First-principles data

PBE+D3(BJ) gives Al substituting for Ge in GeSi2O6 (space group C2) (1 in 4) (remark: doubtful) a total magnetization of the cell of 0.000 μ_B and a largest on-site spin moment of 0.000 μ_B.
vdW-DF gives bismuth replacing zirconium (Bi_{Zr}) in Ti2ZrS6 (space group P-3m1, trigonal) (1 of 4 replaced) (remark: doubtful) a total magnetization of the cell of 0.389 μ_B and a largest on-site spin moment of 0.044 μ_B.
LDA predicts that a neutral missing aluminum atom (v_{Al}) (site 2 of 3) in Al2O3 (space group R-3, rhombohedral) (supercell of 40 atoms) has a total magnetization of the cell of 3 μ_B and a largest on-site spin moment of 0.336 μ_B.
LDA predicts that V substituting for Mo (next to 6 S) in Mo4S4SeTe3 (space group P3m1) (8.33% V) (remark: doubtful) has a total magnetization of the cell of 0.000 μ_B and a largest on-site spin moment of 0.000 μ_B.
LDA gives a neutral missing zinc atom (v_{Zn}) in ordered Mg0.5Zn0.5O (space group P3m1, trigonal) (supercell of 36 atoms) a total magnetization of the cell of 2 μ_B and a largest on-site spin moment of 0.223 μ_B.
RPBE predicts that a neutral missing phosphorus atom (v_{P}) (next to 2 Al and 2 In) in InAl2P3 (space group Imm2, orthorhombic) (supercell of 30 atoms) has a total magnetization of the cell of 0.999 μ_B and a largest on-site spin moment of 0.201 μ_B.
PBEsol gives a neutral missing zinc atom (v_{Zn}) (next to 1 S and 3 Se) in Zn3SSeTe (space group P3m1, trigonal) (supercell of 36 atoms) (remark: doubtful: the moment doesn't fit the electron count, so bands are partly filled on this k-mesh) a total magnetization of the cell of 0.735 μ_B and a largest on-site spin moment of 0.064 μ_B.
PBE+D3 predicts that a neutral missing arsenic atom (v_{As}) in ordered GaAs0.75P0.25 (space group P-43m, cubic) (supercell of 32 atoms) (remark: doubtful) has a total magnetization of the cell of 0.135 μ_B and a largest on-site spin moment of 0.007 μ_B.
r2SCAN+D4 predicts that carbon replacing nitrogen (C_{N}) (site 1 of 2) in beta-Si3N4 (1 of 16 replaced) has a total magnetization of the cell of 1 μ_B and a largest on-site spin moment of 0.391 μ_B.
RPBE predicts that a neutral nitrogen interstitial (N_{i}) in Al3NO3 (space group R-3m, rhombohedral) (supercell of 28 atoms) has a total magnetization of the cell of 1 μ_B and a largest on-site spin moment of 0.452 μ_B.
PBE+D3(BJ) gives sulfur replacing bromine (S_{Br}) in CdI2-type MgBr2 (space group P-3m1, trigonal) ((0001)-oriented, in-plane biaxial strain of -0.5%, 1 of 18 sites doped) a total magnetization of the cell of 0.999 μ_B and a largest on-site spin moment of 0.447 μ_B.
PBE predicts that a neutral missing gallium atom (v_{Ga}) (site 5 of 5) in Ga5AlP6 (space group Pm, monoclinic) (supercell of 24 atoms) (remark: doubtful) has a total magnetization of the cell of 0.109 μ_B and a largest on-site spin moment of 0.023 μ_B.
revPBE+D3(BJ) predicts that a neutral missing gallium atom (v_{Ga}) in ordered In0.75Ga0.25Se (space group P3m1, trigonal) (supercell of 32 atoms) (remark: doubtful: the moment doesn't fit the electron count, so bands are partly filled on this k-mesh) has a total magnetization of the cell of 0.787 μ_B and a largest on-site spin moment of 0.113 μ_B.
PBEsol predicts that aluminum replacing manganese (Al_{Mn}) in Cr2MnO4 (space group I41/amd, tetragonal) (1 of 4 replaced) (remark: doubtful: the moment doesn't fit the electron count, so bands are partly filled on this k-mesh) has a total magnetization of the cell of 8.555 μ_B and a largest on-site spin moment of 4.178 μ_B.
HSE06 gives mercury replacing aluminum (Hg_{Al}) in B3 AlP (1 of 27 replaced) (remark: doubtful) a total magnetization of the cell of 1 μ_B.
PBEsol predicts that a neutral missing lithium atom (v_{Li}) in LiSrTiH6 (space group F-43m, cubic) (supercell of 36 atoms) has a total magnetization of the cell of 3 μ_B and a largest on-site spin moment of 0.575 μ_B.